Calculated properties

We ran HSE06 on r²SCAN+rVV10 geometries on antipolar o-HfO2 (Pbca) with 3.12% Ca cation substitution compensated by 1.56% vacancies on the O sublattice (clamped to the polar phase's (111) plane at 0% biaxial strain, in its own lowest orientation, one quasi-random Hf31CaO63 cell) (remark: not checked against measurements) and found that its highest occupied energy level vs. that of the ferroelectric Pca2_1 film, aligned on the anions is -0.09 eV and its ΔE_C relative to the polar Pca21 film (aligned at the anions) is 0.15 eV.
We ran HSE06 on r²SCAN+rVV10 geometries on polar orthorhombic (Pca21) HfO2 with Ce on 6.25% of the cation sites (clamped to the polar phase's (111) plane at -2% biaxial strain, in its own lowest orientation, one quasi-random Hf30Ce2O64 cell) (remark: not checked against measurements) and found that its highest occupied energy level vs. that of the ferroelectric Pca2_1 film, aligned on the anions is 0.00 eV and its ΔE_C relative to the polar Pca21 film (aligned at the anions) is 0.00 eV.
When ZrO2 in the tetragonal P42/nmc structure with Sr replacing 3.12% of the cations, charge-balanced by vacancies on 1.56% of the O sites (clamped to the polar phase's (001) plane at -2% biaxial strain, in its own lowest orientation, one quasi-random Zr31SrO63 cell) is calculated with HSE06 on r²SCAN+rVV10 geometries (remark: not checked against measurements), the highest occupied energy level vs. that of the ferroelectric Pca2_1 film, aligned on the anions is -0.01 eV and the ΔE_C relative to the polar Pca21 film (aligned at the anions) is 0.28 eV.
We ran HSE06 on r²SCAN+rVV10 geometries on polar orthorhombic (Pca21) Hf0.5Zr0.5O2 with Ce on 6.25% of the cation sites (clamped to the polar phase's (111) plane at +2% biaxial strain, in its own lowest orientation, one quasi-random Hf15Zr15Ce2O64 cell) (remark: not checked against measurements) and found that its highest occupied energy level vs. that of the ferroelectric Pca2_1 film, aligned on the anions is 0.00 eV and its ΔE_C relative to the polar Pca21 film (aligned at the anions) is 0.00 eV.
We ran HSE06 on r²SCAN+rVV10 geometries on Mg-doped polar orthorhombic HfO2 (Pca2₁) with Mg on 3.12% of cation sites and charge-compensating vacancies on 1.56% of O sites (clamped to the polar phase's (001) plane at +1% biaxial strain, in its own lowest orientation, one quasi-random Hf31MgO63 cell) (remark: not checked against measurements) and found that its highest occupied energy level vs. that of the ferroelectric Pca2_1 film, aligned on the anions is -0.01 eV and its ΔE_C relative to the polar Pca21 film (aligned at the anions) is 0.03 eV.
When Y-doped polar orthorhombic Hf0.5Zr0.5O2 (Pca2₁) with Y on 6.25% of cation sites and charge-compensating vacancies on 1.56% of O sites (clamped to the polar phase's (001) plane at -1% biaxial strain, in its own lowest orientation, one quasi-random Hf15Zr15Y2O63 cell) is calculated with HSE06 on r²SCAN+rVV10 geometries (remark: not checked against measurements), the highest occupied energy level vs. that of the ferroelectric Pca2_1 film, aligned on the anions is 0.00 eV and the ΔE_C relative to the polar Pca21 film (aligned at the anions) is 0.00 eV.
When Gd-doped polar orthorhombic ZrO2 (Pca2₁) with Gd on 6.25% of cation sites and charge-compensating vacancies on 1.56% of O sites (clamped to the polar phase's (001) plane at -2% biaxial strain, in its own lowest orientation, one quasi-random Zr30Gd2O63 cell) is calculated with HSE06 on r²SCAN+rVV10 geometries (remark: not checked against measurements; 4f levels left out), the highest occupied energy level vs. that of the ferroelectric Pca2_1 film, aligned on the anions is -0.07 eV and the ΔE_C relative to the polar Pca21 film (aligned at the anions) is -0.17 eV.
We ran HSE06 on r²SCAN+rVV10 geometries on antipolar o-ZrO2 (Pbca) with 6.25% Y cation substitution compensated by 1.56% vacancies on the O sublattice (clamped to the polar phase's (001) plane at -3% biaxial strain, in its own lowest orientation, one quasi-random Zr30Y2O63 cell) (remark: not checked against measurements) and found that its highest occupied energy level vs. that of the ferroelectric Pca2_1 film, aligned on the anions is -0.22 eV and its ΔE_C relative to the polar Pca21 film (aligned at the anions) is -0.12 eV.